formula & space group & method & volume [Å³/atom] \\
\hline
RbTiO(NO3)3 & P21/c & r²SCAN+rVV10 & 14.3 \\